formula; method; distance to the nearest O atom (at the easiest hop's saddle) [Å]; height above the clean surface's outermost atom (at the easiest hop's saddle) [Å]; Bader charge (at the easiest hop's saddle) [e]; magnitude of its Hirshfeld spin moment (at the easiest hop's saddle) [μB]
single Si adatom on α-quartz SiO2(0001) with 9.7 geminal silanols per nm²; r²SCAN+rVV10; 2.93; 2.22; 0.02; 1.81
a single In adatom on bare wurtzite ZnO(10-10); r²SCAN+rVV10; 2.23; 1.83; 0.55; 0.32